DFT results

* W4Ti3 (I4mm): MACE-MPA-0 (machine-learned potential) elastic stiffness c11 259.7 GPa, elastic stiffness c12 143.1 GPa, elastic stiffness c13 108.5 GPa, elastic stiffness c33 271.8 GPa, elastic stiffness c44 19.56 GPa
* GaAl2Sb3 (P3m1): DFT (LDA) mean atomic volume 28.2 Å^3/atom